Q: What does transition-state theory on ωB97M-V//r²SCAN+rVV10 give for the reaction Ru(chd)(CO)3 → Ru(chd)(CO)2* + CO (Ru(chd)(CO)3 = tricarbonyl(1,3-cyclohexadiene)ruthenium) on a-HfO2 (6.7 OH/nm²) (1.19 nm² slab cell, gas phase at 10 Pa) (remark: r2SCAN+rVV10 missed its lab check on sticking probabilities; one patch of a glass that a learned potential made)?
A: The log10 of the site-normalized net reaction rate in s⁻¹ at 150 °C, with competing channels neglected is -6.7, the log10 of the site-normalized net reaction rate in s⁻¹ at 250 °C, with competing channels neglected is -5.7, the log10 of the site-normalized net reaction rate in s⁻¹ at 350 °C, with competing channels neglected is -4.9 and the log10 of the site-normalized net reaction rate in s⁻¹ at 450 °C, with competing channels neglected is -4.4.

Q: What does transition-state theory on r²SCAN+rVV10 give for the reaction Hf(OiPr)4 → Hf(OiPr)3* + OiPr* (Hf(OiPr)4 = tetraisopropoxohafnium) on a-Ta2O5 (4.7 OH/nm²) (1.27 nm² slab cell, gas phase at 10 Pa) (remark: this method missed its lab check on sticking probabilities; crowded by its periodic images; one patch of a glass that a learned potential made; the adsorbed molecule has a nearly broken bond; the product can fall back, so it assumes a further step that takes 1 s; the saddle may be that of another motion; the slab has a lower form; with estimated vibrations)?
A: The log10 of the site-normalized net reaction rate in s⁻¹ at 150 °C, with competing channels neglected is 2.8, the log10 of the site-normalized net reaction rate in s⁻¹ at 250 °C, with competing channels neglected is 3.9, the log10 of the site-normalized net reaction rate in s⁻¹ at 350 °C, with competing channels neglected is 3.7 and the log10 of the site-normalized net reaction rate in s⁻¹ at 450 °C, with competing channels neglected is 2.8.

Task: estimate the transition-state theory on rev-vdW-DF2//r²SCAN+rVV10 result for the reaction TiCl4 → TiCl3* + Cl* on amorphous Al2O3 with 7.2 OH per nm² (1.11 nm² cell, gas at 10 Pa) (remark: this method missed its lab check on sticking probabilities; an unconfirmed saddle; one patch of a glass that a learned potential made; other bonds change too; the product can fall back, so it assumes a further step that takes 1 s; the saddle may be that of another motion; the slab has a lower form; with estimated vibrations).
Answer: log10 of the site-normalized net reaction rate in s⁻¹ at 150 °C, with competing channels neglected -3.3, log10 of the site-normalized net reaction rate in s⁻¹ at 250 °C, with competing channels neglected -5.0, log10 of the site-normalized net reaction rate in s⁻¹ at 350 °C, with competing channels neglected -6.4 and log10 of the site-normalized net reaction rate in s⁻¹ at 450 °C, with competing channels neglected -7.5

Q: What does transition-state theory on r²SCAN+rVV10 give for the reaction Ru(chd)(CO)2* + H2 → Ru(chd)(CO)(H2)* + CO (with the co-reactant's H-H bond parted) on amorphous SiO2 with 4.1 OH per nm², carrying the product of Ru(chd)(CO)3 → Ru(chd)(CO)2* + CO (1.45 nm² slab cell, gas phase at 10 Pa) (remark: not checked against measurements; a higher saddle may lie on the way; one patch of a glass that a learned potential made; the precursor's own reaction is doubtful; the slab has a lower form)?
A: The log10 of the site-normalized net reaction rate in s⁻¹ at 150 °C, with competing channels neglected is -13.2, the log10 of the site-normalized net reaction rate in s⁻¹ at 250 °C, with competing channels neglected is -10.0, the log10 of the site-normalized net reaction rate in s⁻¹ at 350 °C, with competing channels neglected is -7.9 and the log10 of the site-normalized net reaction rate in s⁻¹ at 450 °C, with competing channels neglected is -6.3.

Task: estimate the transition-state theory on rev-vdW-DF2//r²SCAN+rVV10 result for the reaction Ru(EtCp)(NC4H4) → RuC11H13N(H)* (in which the surface's O-H bond parts, with what it took from the surface in brackets; Ru(EtCp)(NC4H4) = (ethylcyclopentadienyl)(pyrrolyl)ruthenium) on a-TiO2 (4.1 OH/nm²) (1.46 nm² slab cell, gas phase at 10 Pa) (remark: this method missed its lab check on sticking probabilities; no saddle was found; one patch of a glass that a learned potential made; the product can fall back, so it assumes a further step that takes 1 s).
Answer: log10 of the site-normalized net reaction rate in s⁻¹ at 150 °C, with competing channels neglected 1.2, log10 of the site-normalized net reaction rate in s⁻¹ at 250 °C, with competing channels neglected -0.1, log10 of the site-normalized net reaction rate in s⁻¹ at 350 °C, with competing channels neglected -2.5 and log10 of the site-normalized net reaction rate in s⁻¹ at 450 °C, with competing channels neglected -4.2

Task: estimate the transition-state theory on rev-vdW-DF2//r²SCAN+rVV10 result for the reaction HfCp2Cl2 → Hf(C5H5)2Cl* + Cl* (HfCp2Cl2 = dichlorobis(cyclopentadienyl)hafnium) at a full inhibitor layer of (dimethylamino)trimethylsilane (bound by SiMe3(NMe2) → SiC5H14N* + ½ H2; 2.0 per nm²) on bare W(110) (1.48 nm² cell, gas at 10 Pa) (remark: not checked against measurements; a product has no bond to the surface, and might desorb; its electronic state is in doubt; the inhibitors move aside, over an unknown barrier; the product can fall back, so it assumes a further step that takes 1 s; with estimated vibrations).
Answer: log10 of the site-normalized net reaction rate in s⁻¹ at 150 °C, with competing channels neglected -14.7, log10 of the site-normalized net reaction rate in s⁻¹ at 250 °C, with competing channels neglected -14.7 and log10 of the site-normalized net reaction rate in s⁻¹ at 350 °C, with competing channels neglected -14.7

Q: What does transition-state theory on optB88-vdW//r²SCAN+rVV10 give for the reaction tBuCOOH → C5H9O2* + H* (by C-H scission; tBuCOOH = pivalic acid) on bare Mo(110) slab (1.12 nm² slab cell, gas phase at 10 Pa) (remark: r2SCAN+rVV10 missed its lab check on sticking probabilities; assumes that the H is carried off; with estimated vibrations)?
A: The log10 of the site-normalized net reaction rate in s⁻¹ at 150 °C, with competing channels neglected is 3.3, the log10 of the site-normalized net reaction rate in s⁻¹ at 250 °C, with competing channels neglected is 4.3, the log10 of the site-normalized net reaction rate in s⁻¹ at 350 °C, with competing channels neglected is 4.3 and the log10 of the site-normalized net reaction rate in s⁻¹ at 450 °C, with competing channels neglected is 4.3.

Task: estimate the transition-state theory on r²SCAN+rVV10 result for the reaction C4H9S* + H2O → BuSH + OH* at a full inhibitor layer of butanethiol (bound by BuSH → C4H9S* + ½ H2; 5.7 per nm²) on bare Ru(0001) slab (1.57 nm² slab cell, gas phase at 10 Pa) (remark: this method missed its lab check on layers' densities and losses; a higher saddle may lie on the way; the loss may only thin the layer).
Answer: log10 of the site-normalized net reaction rate in s⁻¹ at 150 °C, with competing channels neglected -17.6, log10 of the site-normalized net reaction rate in s⁻¹ at 250 °C, with competing channels neglected -12.9, log10 of the site-normalized net reaction rate in s⁻¹ at 350 °C, with competing channels neglected -9.7 and log10 of the site-normalized net reaction rate in s⁻¹ at 450 °C, with competing channels neglected -7.4

Q: What does transition-state theory on optB88-vdW//r²SCAN+rVV10 give for the reaction [CO2]H* + RuO4 → [CO2]ORuO2(OH)* at a full inhibitor layer of HCOOH (bound by HCOOH + NH2* → CHO2* + NH3; 4.3 per nm²) on non-crystalline Si3N4 with 4.3 surface NH2 and 4.3 surface NH per square nanometer (1.16 nm² slab cell, gas phase at 10 Pa) (remark: not checked against measurements; its edge-sharing tetrahedra may be unusually reactive; one patch of a glass that a learned potential made; the slab has a lower form; with estimated vibrations)?
A: The log10 of the site-normalized net reaction rate in s⁻¹ at 150 °C, with competing channels neglected is -2.4, the log10 of the site-normalized net reaction rate in s⁻¹ at 250 °C, with competing channels neglected is -2.0 and the log10 of the site-normalized net reaction rate in s⁻¹ at 350 °C, with competing channels neglected is -1.7.

Task: estimate the transition-state theory on rev-vdW-DF2//r²SCAN+rVV10 result for the reaction MoOCl4 → MoOCl3* + Cl* on model ruthenium native oxide, disordered RuO2 on Ru(0001), OH density 3.8 per nm² (1.57 nm² slab cell, gas phase at 10 Pa) (remark: this method missed its lab check on sticking probabilities; a lower path may exist; a structure isn't fully relaxed; includes a rearrangement of the surface; its electronic state is in doubt; one patch of a glass that a learned potential made; the product can fall back, so it assumes a further step that takes 1 s; with estimated vibrations).
Answer: log10 of the site-normalized net reaction rate in s⁻¹ at 150 °C, with competing channels neglected -4.1, log10 of the site-normalized net reaction rate in s⁻¹ at 250 °C, with competing channels neglected -3.4, log10 of the site-normalized net reaction rate in s⁻¹ at 350 °C, with competing channels neglected -2.9 and log10 of the site-normalized net reaction rate in s⁻¹ at 450 °C, with competing channels neglected -3.4

Q: What does transition-state theory on r²SCAN+rVV10 give for the reaction MoCl5 → MoCl4* + Cl* at a full inhibitor layer of acetylacetone (enol) (bound by Hacac → C5H7O2* + ½ H2; 2.7 per nm²), less one molecule per cell, on bare Cu(111) (1.48 nm² cell, gas at 10 Pa) (remark: not checked against measurements; an unconfirmed saddle; the product can fall back, so it assumes a further step that takes 1 s; with estimated vibrations)?
A: The log10 of the site-normalized net reaction rate in s⁻¹ at 250 °C, with competing channels neglected is -0.6, the log10 of the site-normalized net reaction rate in s⁻¹ at 400 °C, with competing channels neglected is -0.4 and the log10 of the site-normalized net reaction rate in s⁻¹ at 550 °C, with competing channels neglected is -0.2.

Task: estimate the transition-state theory on optB88-vdW//r²SCAN+rVV10 result for the reaction Hf(NMe2)4 → C8H23HfN4* + H* (by C-H scission, on the surface's metal atoms; Hf(NMe2)4 = tetrakis(dimethylamido)hafnium) on bare TiN(100) surface (1.16 nm² slab cell, gas phase at 10 Pa) (remark: r2SCAN+rVV10 missed its lab check on sticking probabilities; assumes that the H is carried off; crowded by its periodic images).
Answer: log10 of the site-normalized net reaction rate in s⁻¹ at 150 °C, with competing channels neglected 1.7, log10 of the site-normalized net reaction rate in s⁻¹ at 250 °C, with competing channels neglected 3.6, log10 of the site-normalized net reaction rate in s⁻¹ at 350 °C, with competing channels neglected 4.0 and log10 of the site-normalized net reaction rate in s⁻¹ at 450 °C, with competing channels neglected 4.0